| compound | system | method | remark | result |
|---|---|---|---|---|
| bare monoclinic WO3(001) | ordered monolayer of the alcohol C12H26O (R-OH → RO* + H*, R = dodecyl, H* on a surface anion) | BEEF-vdW on rev-vdW-DF2 geometries | this kind of calculation missed its lab check; at one density or more, protons moved, so the layer isn't quite the equation's product | packing density with the lowest energy per molecule (out of 1.84 and 3.69) 3.69 molecules/nm² |
| fluorite-type cobalt disilicide | Cu–vacancy complex (Cu_Co–Va_Co), in the lowest form on its migration path | RPBE | a rival form or path lies close; not checked against measurements | lowest principal value of the elastic dipole (positive if it expands the crystal) -2.4 eV; middle principal value of the elastic dipole (positive if it expands the crystal) -1.2 eV; highest principal value of the elastic dipole (positive if it expands the crystal) -0.6 eV |